Simulation summary

Calculations on the point defect Pb_Al in zinc-blende AlAs (#216) (1 in 27) with MACE-MPA-0 (machine-learned potential) yield an energy of substitution of 1.81 eV.
Calculations on the neutral point defect Zn_Cu in Cu2O4Zn (#15) (28-atom cell, from the pure elements) with GGA-PBEsol (remark: doubtful: it relaxed to a cell whose proportions differ from the given one's by over 8%) yield an E_f of -0.25 eV.